DFT results

* Al2Ag2S2TeSe (space group P1, triclinic): HSE06 shear modulus (Hill average) 19.93 GPa, Young's modulus (Hill average) 53.41 GPa, energy of mixing from AgAlSTe and AgAlSSe in the Cc structure 4.214 meV/atom, Poisson's ratio (Hill average) 0.340, longitudinal speed of sound in a polycrystal 4.222 km/s, transverse speed of sound in a polycrystal 2.079 km/s
* A15 Nb3Sn (space group Pm-3n), Ag substituting for Sn, 1 in 8: SCAN+rVV10 (remark: doubtful: it includes the strain energy of another functional's geometry) substitution energy 2.08 eV
* Bi3Pd4 (space group I4/mmm, tetragonal), C_{i}^0 defect, cell size N_atoms = 35: r2SCAN largest shift of a host atom 0.229 Å
* TaTiSr2O6 (space group Fm-3m, cubic), V_{O}^0 defect, relative to the pure elements, supercell of 30 atoms: HSE06 (remark: doubtful: it includes the strain energy of another functional's geometry) formation energy 6.56 eV